Relaxed structures from a DFT study of In at the Σ9 (114)[1-10] symmetric tilt grain boundary in fcc Cu

They can include metastable forms and reference structures, such as a clean host or a free molecule. Learned potentials proposed many of the starting structures, and made any amorphous part.

A periodic cell (Cu215In), relaxed in r2SCAN with the first 32 atoms held:
216
Lattice="10.1135 0 0 5.0567 10.727 0 0 0 22.9923" pbc="T T T"
Cu 5.689 7.987 0.037
Cu 8.217 7.987 0.037
Cu 10.745 7.987 0.037
Cu 13.273 7.987 0.037
Cu 3.16 4.641 0.603
Cu 5.689 4.641 0.603
Cu 8.217 4.641 0.603
Cu 10.745 4.641 0.603
Cu 0.632 0.581 1.017
Cu 3.16 0.581 1.017
Cu 5.689 0.581 1.017
Cu 8.217 0.581 1.017
Cu 4.425 6.601 1.585
Cu 6.953 6.601 1.585
Cu 9.481 6.601 1.585
Cu 12.009 6.601 1.585
Cu 0.632 1.237 21.408
Cu 3.16 1.237 21.408
Cu 5.689 1.237 21.408
Cu 8.217 1.237 21.408
Cu 4.425 5.945 21.976
Cu 6.953 5.945 21.976
Cu 9.481 5.945 21.976
Cu 12.009 5.945 21.976
Cu 6.953 10.004 22.389
Cu 9.481 10.004 22.389
Cu 12.009 10.004 22.389
Cu 14.538 10.004 22.389
Cu 1.896 2.623 22.955
Cu 4.425 2.623 22.955
Cu 6.953 2.623 22.955
Cu 9.481 2.623 22.955
Cu 4.425 9.212 2.009
Cu 6.954 9.212 2.006
Cu 9.482 9.212 2.008
Cu 12.01 9.213 2.011
Cu 3.163 2.745 2.142
Cu 5.693 2.746 2.144
Cu 8.217 2.746 2.144
Cu 10.745 2.745 2.142
Cu 3.163 5.032 3.018
Cu 5.693 5.033 3.019
Cu 8.216 5.033 3.018
Cu 10.745 5.032 3.018
Cu 1.897 0.838 3.155
Cu 4.427 0.839 3.157
Cu 6.954 0.839 3.161
Cu 9.482 0.839 3.158
Cu 5.691 7.467 3.566
Cu 8.215 7.467 3.566
Cu 10.744 7.468 3.567
Cu 13.275 7.468 3.567
Cu 1.898 3.261 4.212
Cu 4.429 3.264 4.218
Cu 6.955 3.267 4.226
Cu 9.48 3.264 4.218
Cu 5.693 9.761 4.29
Cu 8.218 9.762 4.29
Cu 10.748 9.764 4.295
Cu 13.277 9.764 4.295
Cu 4.435 5.729 5.026
Cu 6.957 5.73 5.037
Cu 9.478 5.729 5.026
Cu 12.013 5.728 5.024
Cu 3.164 1.414 5.242
Cu 5.692 1.418 5.249
Cu 8.221 1.418 5.25
Cu 10.75 1.414 5.242
Cu 4.438 8.044 5.723
Cu 6.957 8.04 5.729
Cu 9.476 8.045 5.723
Cu 12.014 8.047 5.722
Cu 3.167 3.946 6.235
Cu 10.749 3.946 6.235
Cu 5.692 3.957 6.255
Cu 8.223 3.958 6.255
Cu 6.958 10.352 6.43
Cu 9.481 10.362 6.43
Cu 12.014 10.367 6.436
Cu 14.548 10.362 6.429
Cu 3.187 6.312 7.134
Cu 10.731 6.313 7.134
Cu 5.7 6.318 7.181
Cu 8.218 6.319 7.181
Cu 1.903 2.085 7.271
Cu 4.428 2.104 7.276
Cu 6.959 2.113 7.279
Cu 9.491 2.104 7.276
Cu 5.704 8.611 7.895
Cu 8.217 8.612 7.894
Cu 10.73 8.652 7.859
Cu 13.305 8.651 7.859
Cu 12.017 4.447 8.322
Cu 4.426 4.52 8.356
Cu 6.96 4.528 8.355
Cu 9.494 4.521 8.357
Cu 0.64 0.304 8.453
Cu 3.167 0.305 8.454
Cu 5.69 0.335 8.457
Cu 8.229 0.335 8.457
Cu 3.17 2.569 9.365
Cu 5.695 2.608 9.367
Cu 8.223 2.608 9.367
Cu 10.747 2.57 9.365
Cu 4.531 6.869 9.501
Cu 6.959 6.872 9.501
Cu 9.387 6.869 9.501
In 12.015 6.864 9.51
Cu 6.961 9.461 9.894
Cu 9.491 9.466 9.893
Cu 12.018 9.531 9.911
Cu 14.544 9.465 9.893
Cu 3.184 4.68 10.55
Cu 10.74 4.68 10.55
Cu 5.702 4.754 10.512
Cu 8.221 4.753 10.512
Cu 0.639 0.673 10.885
Cu 3.165 0.673 10.886
Cu 5.688 0.697 10.892
Cu 8.23 0.697 10.893
Cu 5.699 8.146 11.499
Cu 8.222 8.146 11.498
Cu 1.902 2.67 11.574
Cu 4.431 2.684 11.569
Cu 6.959 2.702 11.559
Cu 9.487 2.684 11.57
Cu 10.742 8.197 11.553
Cu 13.292 8.197 11.553
Cu 4.428 6.114 12.095
Cu 6.962 6.11 12.098
Cu 9.496 6.114 12.094
Cu 12.019 6.101 12.148
Cu 6.958 10.169 12.551
Cu 9.481 10.182 12.559
Cu 12.014 10.197 12.565
Cu 14.548 10.182 12.559
Cu 3.166 4.121 13.089
Cu 5.693 4.135 13.073
Cu 8.226 4.135 13.073
Cu 10.753 4.121 13.089
Cu 5.694 1.531 13.546
Cu 8.222 1.531 13.546
Cu 3.165 1.518 13.551
Cu 10.751 1.518 13.551
Cu 4.441 7.993 13.678
Cu 6.96 7.991 13.668
Cu 9.479 7.993 13.678
Cu 12.017 7.999 13.693
Cu 4.429 5.697 14.522
Cu 6.96 5.697 14.521
Cu 9.491 5.697 14.522
Cu 12.016 5.693 14.546
Cu 5.697 9.898 14.689
Cu 8.219 9.898 14.689
Cu 10.747 9.903 14.688
Cu 13.282 9.903 14.688
Cu 1.903 3.265 15.09
Cu 4.434 3.271 15.083
Cu 6.96 3.273 15.077
Cu 9.486 3.27 15.083
Cu 5.697 7.463 15.742
Cu 8.221 7.463 15.742
Cu 10.747 7.464 15.746
Cu 13.283 7.464 15.746
Cu 1.9 0.973 15.827
Cu 4.426 0.976 15.824
Cu 6.956 0.978 15.82
Cu 9.486 0.976 15.824
Cu 5.695 4.999 16.543
Cu 8.222 4.999 16.543
Cu 3.169 4.995 16.552
Cu 10.747 4.995 16.551
Cu 4.429 9.321 16.763
Cu 6.956 9.319 16.765
Cu 9.483 9.321 16.763
Cu 12.012 9.321 16.76
Cu 3.164 2.687 17.257
Cu 5.693 2.69 17.253
Cu 8.219 2.69 17.253
Cu 10.748 2.687 17.257
Cu 4.429 6.769 17.761
Cu 6.956 6.769 17.761
Cu 9.482 6.769 17.761
Cu 12.013 6.768 17.759
Cu 0.632 0.374 17.961
Cu 3.161 0.374 17.961
Cu 5.69 0.376 17.957
Cu 8.217 0.376 17.957
Cu 4.429 4.399 18.694
Cu 6.956 4.4 18.691
Cu 9.482 4.399 18.694
Cu 12.012 4.398 18.695
Cu 5.689 8.623 18.779
Cu 8.217 8.623 18.779
Cu 10.746 8.624 18.777
Cu 13.273 8.624 18.777
Cu 1.896 2.105 19.422
Cu 4.425 2.106 19.422
Cu 6.953 2.107 19.421
Cu 9.481 2.106 19.422
Cu 3.161 6.196 19.841
Cu 5.69 6.196 19.842
Cu 8.218 6.196 19.842
Cu 10.746 6.196 19.841
Cu 6.952 10.397 19.97
Cu 9.481 10.398 19.97
Cu 12.008 10.398 19.969
Cu 14.536 10.397 19.969
Cu 4.423 8.109 20.851
Cu 6.952 8.109 20.852
Cu 9.481 8.109 20.851
Cu 12.009 8.109 20.85
Cu 3.162 3.847 20.984
Cu 5.69 3.848 20.983
Cu 8.219 3.848 20.983
Cu 10.747 3.847 20.983

A periodic cell (Cu215In), relaxed in r2SCAN with the first 32 atoms held:
216
Lattice="10.1135 0 0 5.0567 10.727 0 0 0 22.9923" pbc="T T T"
Cu 5.689 7.987 0.037
Cu 8.217 7.987 0.037
Cu 10.745 7.987 0.037
Cu 13.273 7.987 0.037
Cu 3.16 4.641 0.603
Cu 5.689 4.641 0.603
Cu 8.217 4.641 0.603
Cu 10.745 4.641 0.603
Cu 0.632 0.581 1.017
Cu 3.16 0.581 1.017
Cu 5.689 0.581 1.017
Cu 8.217 0.581 1.017
Cu 4.425 6.601 1.585
Cu 6.953 6.601 1.585
Cu 9.481 6.601 1.585
Cu 12.009 6.601 1.585
Cu 0.632 1.237 21.408
Cu 3.16 1.237 21.408
Cu 5.689 1.237 21.408
Cu 8.217 1.237 21.408
Cu 4.425 5.945 21.976
Cu 6.953 5.945 21.976
Cu 9.481 5.945 21.976
Cu 12.009 5.945 21.976
Cu 6.953 10.004 22.389
Cu 9.481 10.004 22.389
Cu 12.009 10.004 22.389
Cu 14.538 10.004 22.389
Cu 1.896 2.623 22.955
Cu 4.425 2.623 22.955
Cu 6.953 2.623 22.955
Cu 9.481 2.623 22.955
Cu 4.426 9.213 2.007
Cu 6.952 9.214 2.007
Cu 9.481 9.215 2.01
Cu 12.011 9.214 2.009
Cu 3.166 2.747 2.142
Cu 8.215 2.747 2.142
Cu 10.747 2.745 2.137
Cu 5.691 2.75 2.148
Cu 3.169 5.035 3.018
Cu 5.69 5.041 3.029
Cu 8.211 5.035 3.019
Cu 10.746 5.03 3.012
Cu 1.896 0.842 3.155
Cu 4.426 0.842 3.162
Cu 6.954 0.842 3.162
Cu 9.483 0.841 3.155
Cu 5.689 7.473 3.573
Cu 8.208 7.471 3.562
Cu 10.745 7.466 3.562
Cu 13.283 7.471 3.561
Cu 1.9 3.262 4.207
Cu 4.426 3.274 4.227
Cu 6.954 3.273 4.227
Cu 9.48 3.262 4.207
Cu 5.691 9.768 4.298
Cu 8.21 9.77 4.295
Cu 10.748 9.766 4.298
Cu 13.285 9.769 4.294
Cu 4.426 5.742 5.048
Cu 6.958 5.743 5.048
Cu 9.48 5.716 5.017
Cu 12.018 5.715 5.016
Cu 3.157 1.426 5.245
Cu 5.692 1.426 5.25
Cu 8.227 1.425 5.245
Cu 10.748 1.415 5.245
Cu 9.451 8.039 5.688
Cu 12.048 8.037 5.687
Cu 4.439 8.053 5.744
Cu 6.946 8.054 5.744
Cu 10.751 3.904 6.23
Cu 3.159 3.957 6.251
Cu 5.694 3.969 6.255
Cu 8.229 3.957 6.251
Cu 9.462 10.389 6.431
Cu 12.037 10.388 6.43
Cu 6.95 10.365 6.451
Cu 14.549 10.364 6.451
Cu 10.752 6.192 7.114
Cu 3.159 6.329 7.195
Cu 5.694 6.341 7.199
Cu 8.231 6.332 7.196
Cu 1.905 2.085 7.287
Cu 4.428 2.115 7.279
Cu 6.961 2.114 7.279
Cu 9.485 2.085 7.286
Cu 5.696 8.625 7.939
Cu 8.133 8.627 7.942
Cu 13.373 8.624 7.943
In 10.753 8.552 7.972
Cu 4.428 4.539 8.345
Cu 6.963 4.539 8.345
Cu 9.484 4.492 8.35
Cu 12.02 4.491 8.35
Cu 0.638 0.313 8.489
Cu 3.163 0.324 8.49
Cu 8.226 0.322 8.49
Cu 5.694 0.386 8.509
Cu 3.175 2.605 9.366
Cu 5.694 2.644 9.371
Cu 8.212 2.605 9.366
Cu 10.75 2.592 9.367
Cu 4.443 6.874 9.508
Cu 6.951 6.875 9.508
Cu 9.452 6.792 9.573
Cu 12.055 6.79 9.572
Cu 6.95 9.493 9.959
Cu 9.452 9.54 10.014
Cu 12.053 9.539 10.014
Cu 14.556 9.492 9.959
Cu 10.754 4.75 10.502
Cu 3.178 4.757 10.504
Cu 5.697 4.792 10.495
Cu 8.216 4.757 10.504
Cu 0.637 0.726 10.926
Cu 3.154 0.742 10.931
Cu 8.234 0.742 10.931
Cu 5.694 0.752 10.937
Cu 5.696 8.086 11.494
Cu 8.216 8.085 11.495
Cu 10.753 8.088 11.482
Cu 13.289 8.085 11.495
Cu 1.9 2.746 11.554
Cu 9.489 2.746 11.554
Cu 4.43 2.752 11.557
Cu 6.959 2.752 11.558
Cu 4.431 6.071 12.126
Cu 6.963 6.071 12.126
Cu 9.491 6.067 12.123
Cu 12.017 6.067 12.122
Cu 6.957 10.135 12.535
Cu 9.486 10.145 12.541
Cu 12.013 10.146 12.541
Cu 14.542 10.135 12.535
Cu 3.165 4.119 13.111
Cu 5.694 4.122 13.11
Cu 8.225 4.119 13.111
Cu 10.751 4.117 13.112
Cu 3.165 1.513 13.53
Cu 5.694 1.516 13.534
Cu 8.223 1.513 13.53
Cu 10.751 1.51 13.528
Cu 4.433 7.973 13.669
Cu 6.959 7.973 13.669
Cu 9.489 7.974 13.662
Cu 12.017 7.974 13.661
Cu 4.43 5.688 14.547
Cu 6.959 5.688 14.547
Cu 9.488 5.689 14.545
Cu 12.015 5.689 14.545
Cu 5.694 9.888 14.674
Cu 8.222 9.888 14.675
Cu 10.75 9.887 14.676
Cu 13.279 9.888 14.675
Cu 1.902 3.256 15.097
Cu 4.431 3.256 15.097
Cu 6.959 3.256 15.096
Cu 9.488 3.255 15.096
Cu 5.694 7.462 15.742
Cu 8.223 7.463 15.74
Cu 10.751 7.464 15.737
Cu 13.278 7.463 15.739
Cu 1.9 0.962 15.816
Cu 4.428 0.962 15.817
Cu 6.957 0.962 15.817
Cu 9.485 0.962 15.816
Cu 3.164 4.989 16.559
Cu 5.694 4.988 16.559
Cu 8.223 4.989 16.559
Cu 10.75 4.989 16.558
Cu 4.427 9.317 16.758
Cu 6.956 9.317 16.758
Cu 9.484 9.317 16.759
Cu 12.012 9.317 16.759
Cu 3.163 2.679 17.259
Cu 5.692 2.678 17.259
Cu 8.22 2.678 17.259
Cu 10.748 2.679 17.259
Cu 4.426 6.767 17.758
Cu 6.956 6.767 17.758
Cu 9.485 6.768 17.756
Cu 12.011 6.768 17.756
Cu 0.632 0.369 17.957
Cu 3.161 0.369 17.958
Cu 5.689 0.368 17.958
Cu 8.218 0.368 17.958
Cu 4.427 4.394 18.699
Cu 6.955 4.394 18.699
Cu 9.484 4.395 18.699
Cu 12.012 4.395 18.699
Cu 5.689 8.621 18.776
Cu 8.217 8.621 18.777
Cu 10.745 8.622 18.777
Cu 13.274 8.622 18.777
Cu 1.896 2.102 19.422
Cu 4.424 2.101 19.423
Cu 6.953 2.101 19.423
Cu 9.481 2.102 19.422
Cu 3.16 6.196 19.84
Cu 5.689 6.196 19.84
Cu 8.218 6.196 19.84
Cu 10.746 6.196 19.84
Cu 6.951 10.395 19.97
Cu 9.48 10.396 19.97
Cu 12.009 10.396 19.97
Cu 14.537 10.395 19.97
Cu 4.423 8.108 20.851
Cu 6.952 8.108 20.851
Cu 9.48 8.108 20.851
Cu 12.008 8.108 20.851
Cu 3.161 3.846 20.985
Cu 5.69 3.847 20.985
Cu 8.218 3.847 20.985
Cu 10.746 3.847 20.985

A periodic cell (Cu215In), relaxed in r2SCAN with the first 32 atoms held:
216
Lattice="10.1135 0 0 5.0567 10.727 0 0 0 22.9923" pbc="T T T"
Cu 5.689 7.987 0.037
Cu 8.217 7.987 0.037
Cu 10.745 7.987 0.037
Cu 13.273 7.987 0.037
Cu 3.16 4.641 0.603
Cu 5.689 4.641 0.603
Cu 8.217 4.641 0.603
Cu 10.745 4.641 0.603
Cu 0.632 0.581 1.017
Cu 3.16 0.581 1.017
Cu 5.689 0.581 1.017
Cu 8.217 0.581 1.017
Cu 4.425 6.601 1.585
Cu 6.953 6.601 1.585
Cu 9.481 6.601 1.585
Cu 12.009 6.601 1.585
Cu 0.632 1.237 21.408
Cu 3.16 1.237 21.408
Cu 5.689 1.237 21.408
Cu 8.217 1.237 21.408
Cu 4.425 5.945 21.976
Cu 6.953 5.945 21.976
Cu 9.481 5.945 21.976
Cu 12.009 5.945 21.976
Cu 6.953 10.004 22.389
Cu 9.481 10.004 22.389
Cu 12.009 10.004 22.389
Cu 14.538 10.004 22.389
Cu 1.896 2.623 22.955
Cu 4.425 2.623 22.955
Cu 6.953 2.623 22.955
Cu 9.481 2.623 22.955
Cu 4.424 9.21 2.008
Cu 6.954 9.21 2.008
Cu 9.483 9.21 2.01
Cu 12.01 9.21 2.01
Cu 3.163 2.745 2.138
Cu 5.691 2.745 2.137
Cu 8.218 2.745 2.138
Cu 10.747 2.746 2.139
Cu 3.159 5.034 3.022
Cu 5.69 5.033 3.018
Cu 8.221 5.034 3.022
Cu 10.747 5.034 3.025
Cu 1.899 0.835 3.154
Cu 4.428 0.836 3.156
Cu 6.952 0.836 3.156
Cu 9.481 0.835 3.154
Cu 5.689 7.467 3.566
Cu 8.219 7.467 3.57
Cu 10.746 7.467 3.573
Cu 13.273 7.466 3.57
Cu 1.899 3.256 4.208
Cu 4.429 3.259 4.205
Cu 6.952 3.26 4.206
Cu 9.482 3.256 4.208
Cu 5.691 9.76 4.289
Cu 8.221 9.761 4.293
Cu 10.748 9.763 4.299
Cu 13.275 9.761 4.293
Cu 4.43 5.735 5.029
Cu 6.955 5.735 5.029
Cu 9.485 5.733 5.041
Cu 12.014 5.734 5.041
Cu 3.168 1.412 5.239
Cu 5.692 1.417 5.247
Cu 8.215 1.411 5.24
Cu 10.749 1.407 5.235
Cu 4.431 8.044 5.727
Cu 6.955 8.044 5.727
Cu 9.485 8.047 5.735
Cu 12.015 8.047 5.735
Cu 3.177 3.947 6.216
Cu 8.21 3.948 6.217
Cu 10.751 3.942 6.219
Cu 5.693 3.952 6.229
Cu 6.961 10.354 6.426
Cu 9.486 10.363 6.439
Cu 12.013 10.363 6.439
Cu 14.539 10.354 6.426
Cu 3.178 6.332 7.173
Cu 5.695 6.321 7.17
Cu 8.212 6.333 7.173
Cu 10.752 6.328 7.184
Cu 1.907 2.093 7.257
Cu 4.43 2.11 7.277
Cu 6.959 2.11 7.277
Cu 9.483 2.094 7.257
Cu 5.697 8.607 7.89
Cu 8.221 8.633 7.887
Cu 10.753 8.634 7.891
Cu 13.286 8.632 7.886
Cu 4.441 4.521 8.325
Cu 6.949 4.522 8.325
Cu 9.451 4.499 8.268
Cu 12.054 4.497 8.268
Cu 0.638 0.292 8.433
Cu 3.164 0.329 8.456
Cu 5.695 0.335 8.46
Cu 8.226 0.33 8.454
Cu 10.751 2.528 9.331
Cu 3.163 2.609 9.372
Cu 5.694 2.613 9.365
Cu 8.225 2.611 9.371
Cu 9.447 6.958 9.439
Cu 12.06 6.957 9.439
Cu 4.447 6.883 9.483
Cu 6.947 6.885 9.483
Cu 6.966 9.466 9.88
Cu 9.495 9.482 9.895
Cu 12.012 9.481 9.895
Cu 14.541 9.466 9.88
Cu 3.248 4.787 10.492
Cu 5.698 4.769 10.492
Cu 8.148 4.789 10.49
In 10.755 4.806 10.499
Cu 0.638 0.656 10.869
Cu 3.177 0.681 10.876
Cu 5.696 0.701 10.885
Cu 8.213 0.682 10.876
Cu 10.753 8.114 11.482
Cu 5.696 8.165 11.486
Cu 8.218 8.158 11.487
Cu 13.288 8.158 11.487
Cu 1.911 2.628 11.608
Cu 9.478 2.63 11.607
Cu 4.432 2.702 11.558
Cu 6.959 2.704 11.557
Cu 4.461 6.124 12.104
Cu 6.935 6.125 12.104
Cu 9.412 6.147 12.189
Cu 12.097 6.147 12.189
Cu 6.962 10.185 12.55
Cu 9.491 10.171 12.54
Cu 12.01 10.171 12.539
Cu 14.54 10.185 12.549
Cu 3.168 4.127 13.084
Cu 5.694 4.135 13.075
Cu 8.221 4.128 13.084
Cu 10.751 4.114 13.137
Cu 5.694 1.531 13.538
Cu 3.175 1.522 13.558
Cu 8.213 1.523 13.557
Cu 10.751 1.514 13.576
Cu 4.427 8.001 13.662
Cu 6.964 8.001 13.661
Cu 9.495 8.02 13.686
Cu 12.01 8.02 13.687
Cu 4.426 5.704 14.523
Cu 6.962 5.704 14.523
Cu 9.488 5.702 14.564
Cu 12.014 5.703 14.564
Cu 5.694 9.898 14.683
Cu 8.221 9.912 14.684
Cu 10.751 9.926 14.685
Cu 13.281 9.912 14.684
Cu 1.911 3.268 15.101
Cu 4.436 3.277 15.085
Cu 6.954 3.277 15.085
Cu 9.478 3.268 15.101
Cu 5.694 7.471 15.732
Cu 8.218 7.476 15.742
Cu 13.283 7.476 15.742
Cu 1.899 0.974 15.834
Cu 4.427 0.987 15.829
Cu 6.959 0.986 15.829
Cu 9.487 0.974 15.834
Cu 10.75 7.479 15.752
Cu 5.693 5.006 16.544
Cu 3.173 5 16.557
Cu 8.214 5 16.557
Cu 10.75 4.994 16.566
Cu 4.429 9.325 16.764
Cu 6.954 9.325 16.764
Cu 9.483 9.332 16.761
Cu 12.014 9.332 16.76
Cu 3.165 2.692 17.262
Cu 5.692 2.697 17.26
Cu 8.219 2.692 17.262
Cu 10.749 2.687 17.264
Cu 4.429 6.777 17.758
Cu 6.953 6.777 17.758
Cu 9.481 6.773 17.758
Cu 12.014 6.773 17.758
Cu 0.633 0.375 17.967
Cu 3.161 0.379 17.964
Cu 5.69 0.382 17.961
Cu 8.219 0.378 17.964
Cu 4.429 4.404 18.698
Cu 6.953 4.404 18.698
Cu 9.481 4.401 18.701
Cu 12.013 4.401 18.701
Cu 5.689 8.627 18.78
Cu 8.218 8.627 18.777
Cu 10.745 8.627 18.775
Cu 13.273 8.627 18.777
Cu 1.897 2.107 19.426
Cu 4.425 2.11 19.425
Cu 6.953 2.11 19.425
Cu 9.481 2.107 19.426
Cu 3.161 6.201 19.841
Cu 5.689 6.202 19.841
Cu 8.216 6.201 19.84
Cu 10.745 6.2 19.84
Cu 6.953 10.398 19.972
Cu 9.482 10.399 19.97
Cu 12.008 10.399 19.97
Cu 14.536 10.398 19.972
Cu 4.422 8.11 20.852
Cu 6.952 8.11 20.852
Cu 9.48 8.111 20.85
Cu 12.008 8.111 20.85
Cu 3.162 3.85 20.986
Cu 8.218 3.849 20.985
Cu 10.746 3.849 20.986
Cu 5.69 3.85 20.986

A periodic cell (Cu215In), relaxed in r2SCAN with the first 32 atoms held:
216
Lattice="10.1135 0 0 5.0567 10.727 0 0 0 22.9923" pbc="T T T"
Cu 5.689 7.987 0.037
Cu 8.217 7.987 0.037
Cu 10.745 7.987 0.037
Cu 13.273 7.987 0.037
Cu 3.16 4.641 0.603
Cu 5.689 4.641 0.603
Cu 8.217 4.641 0.603
Cu 10.745 4.641 0.603
Cu 0.632 0.581 1.017
Cu 3.16 0.581 1.017
Cu 5.689 0.581 1.017
Cu 8.217 0.581 1.017
Cu 4.425 6.601 1.585
Cu 6.953 6.601 1.585
Cu 9.481 6.601 1.585
Cu 12.009 6.601 1.585
Cu 0.632 1.237 21.408
Cu 3.16 1.237 21.408
Cu 5.689 1.237 21.408
Cu 8.217 1.237 21.408
Cu 4.425 5.945 21.976
Cu 6.953 5.945 21.976
Cu 9.481 5.945 21.976
Cu 12.009 5.945 21.976
Cu 6.953 10.004 22.389
Cu 9.481 10.004 22.389
Cu 12.009 10.004 22.389
Cu 14.538 10.004 22.389
Cu 1.896 2.623 22.955
Cu 4.425 2.623 22.955
Cu 6.953 2.623 22.955
Cu 9.481 2.623 22.955
Cu 4.425 9.214 2.007
Cu 6.954 9.214 2.007
Cu 9.482 9.215 2.009
Cu 12.01 9.215 2.009
Cu 3.163 2.747 2.14
Cu 5.69 2.747 2.141
Cu 8.217 2.748 2.141
Cu 10.747 2.747 2.141
Cu 3.162 5.036 3.019
Cu 5.689 5.035 3.019
Cu 8.216 5.035 3.02
Cu 10.746 5.035 3.019
Cu 1.898 0.841 3.155
Cu 4.426 0.84 3.156
Cu 6.953 0.84 3.156
Cu 9.481 0.841 3.155
Cu 5.689 7.474 3.563
Cu 8.217 7.476 3.565
Cu 10.745 7.476 3.566
Cu 13.274 7.476 3.565
Cu 1.899 3.266 4.212
Cu 4.427 3.265 4.215
Cu 6.953 3.265 4.216
Cu 9.481 3.266 4.213
Cu 5.691 9.769 4.289
Cu 8.22 9.769 4.297
Cu 10.748 9.768 4.301
Cu 13.275 9.769 4.297
Cu 4.429 5.746 5.025
Cu 6.954 5.746 5.026
Cu 9.483 5.746 5.022
Cu 12.014 5.747 5.022
Cu 3.163 1.417 5.242
Cu 5.692 1.415 5.245
Cu 8.22 1.417 5.242
Cu 10.748 1.42 5.236
Cu 4.431 8.059 5.725
Cu 6.953 8.059 5.725
Cu 9.484 8.057 5.732
Cu 12.014 8.057 5.732
Cu 3.165 3.971 6.227
Cu 5.693 3.972 6.231
Cu 8.221 3.97 6.227
Cu 10.75 3.97 6.222
Cu 6.951 10.371 6.434
Cu 9.482 10.366 6.444
Cu 12.016 10.366 6.445
Cu 14.547 10.371 6.433
Cu 3.173 6.338 7.154
Cu 5.694 6.347 7.169
Cu 8.215 6.338 7.154
Cu 10.751 6.335 7.152
Cu 1.897 2.128 7.258
Cu 4.428 2.126 7.259
Cu 6.96 2.126 7.259
Cu 9.492 2.128 7.257
Cu 5.695 8.643 7.897
Cu 8.204 8.639 7.885
Cu 10.752 8.635 7.9
Cu 13.301 8.638 7.885
Cu 4.433 4.543 8.319
Cu 6.958 4.543 8.319
Cu 9.489 4.531 8.314
Cu 12.016 4.531 8.315
Cu 3.144 0.362 8.442
Cu 5.694 0.358 8.444
Cu 8.244 0.362 8.441
Cu 0.637 0.354 8.458
Cu 3.168 2.632 9.342
Cu 5.694 2.628 9.344
Cu 8.221 2.632 9.342
Cu 10.751 2.639 9.349
Cu 9.445 6.852 9.364
Cu 12.061 6.851 9.364
Cu 4.446 6.889 9.459
Cu 6.946 6.89 9.459
Cu 9.429 9.549 9.842
Cu 12.075 9.549 9.842
Cu 6.942 9.508 9.898
Cu 14.562 9.507 9.898
Cu 3.181 4.795 10.46
Cu 5.697 4.785 10.466
Cu 8.213 4.797 10.459
Cu 10.754 4.83 10.469
Cu 0.636 0.749 10.899
Cu 3.146 0.742 10.889
Cu 5.694 0.718 10.886
Cu 8.241 0.742 10.889
Cu 8.16 8.09 11.448
In 10.753 8.065 11.408
Cu 13.345 8.089 11.448
Cu 4.432 2.741 11.528
Cu 6.957 2.741 11.528
Cu 1.901 2.778 11.524
Cu 9.487 2.779 11.524
Cu 5.696 8.094 11.452
Cu 4.453 6.061 12.113
Cu 6.942 6.062 12.113
Cu 9.424 6.001 12.168
Cu 12.084 6.001 12.168
Cu 6.95 10.144 12.512
Cu 14.549 10.143 12.512
Cu 9.457 10.208 12.556
Cu 12.042 10.208 12.556
Cu 3.181 4.088 13.119
Cu 5.694 4.107 13.1
Cu 8.207 4.089 13.119
Cu 10.75 4.101 13.123
Cu 3.155 1.525 13.524
Cu 5.694 1.532 13.527
Cu 8.232 1.525 13.524
Cu 10.751 1.513 13.513
Cu 4.445 7.974 13.651
Cu 6.947 7.975 13.651
Cu 9.444 7.978 13.696
Cu 12.062 7.977 13.695
Cu 4.428 5.688 14.537
Cu 6.96 5.688 14.537
Cu 9.486 5.676 14.57
Cu 12.015 5.676 14.569
Cu 5.694 9.893 14.664
Cu 8.205 9.897 14.673
Cu 10.751 9.888 14.665
Cu 13.296 9.897 14.673
Cu 1.902 3.251 15.106
Cu 4.433 3.257 15.104
Cu 6.955 3.257 15.104
Cu 9.486 3.251 15.106
Cu 5.694 7.462 15.736
Cu 8.21 7.458 15.749
Cu 10.751 7.459 15.742
Cu 13.291 7.458 15.749
Cu 1.896 0.963 15.821
Cu 4.427 0.962 15.812
Cu 6.958 0.962 15.812
Cu 9.489 0.963 15.821
Cu 3.171 4.987 16.567
Cu 5.693 4.993 16.556
Cu 8.215 4.986 16.567
Cu 10.75 4.983 16.574
Cu 9.482 9.316 16.747
Cu 12.014 9.316 16.748
Cu 4.431 9.318 16.758
Cu 6.952 9.319 16.757
Cu 3.164 2.676 17.264
Cu 5.692 2.678 17.261
Cu 8.22 2.675 17.263
Cu 10.748 2.676 17.267
Cu 4.43 6.768 17.764
Cu 6.952 6.768 17.763
Cu 9.483 6.765 17.759
Cu 12.014 6.766 17.759
Cu 0.633 0.367 17.962
Cu 3.162 0.365 17.956
Cu 5.689 0.365 17.951
Cu 8.216 0.365 17.956
Cu 4.429 4.394 18.702
Cu 6.953 4.394 18.702
Cu 9.482 4.393 18.706
Cu 12.014 4.393 18.706
Cu 5.689 8.623 18.779
Cu 8.218 8.622 18.773
Cu 10.745 8.623 18.769
Cu 13.272 8.623 18.773
Cu 1.897 2.1 19.425
Cu 4.426 2.099 19.423
Cu 6.952 2.099 19.422
Cu 9.481 2.099 19.425
Cu 3.161 6.196 19.842
Cu 5.689 6.196 19.844
Cu 8.217 6.196 19.842
Cu 10.746 6.196 19.84
Cu 6.953 10.395 19.971
Cu 9.481 10.395 19.969
Cu 12.007 10.395 19.969
Cu 14.534 10.395 19.971
Cu 9.481 8.109 20.848
Cu 12.007 8.109 20.848
Cu 4.422 8.108 20.85
Cu 6.953 8.108 20.85
Cu 3.162 3.846 20.986
Cu 5.69 3.845 20.986
Cu 8.218 3.846 20.987
Cu 10.747 3.846 20.986
